Calculated properties

Formula, Case, Functional, Remark, In 3d XPS binding energy shift vs. the mean over In atoms in the defect-free film [eV]
amorphous InGaZnO4 of low density (4.75 g/cm³), "In atom (with a share of the trapped electrons; neighbours O at 2.21, 2.21, 2.24 and 2.29 Å; nearest metal In at 3.14 Å; 1.76 Å from the defect) at an O vacancy (charge 0; the missing O was bonded to 3 In; nearest metals In at 1.8 Å, In at 1.9 Å, In at 2.3 Å, Ga at 3.2 Å and Zn at 3.6 Å)", r²SCAN ΔSCF, not checked against measurements; a learned potential made the glass, -0.21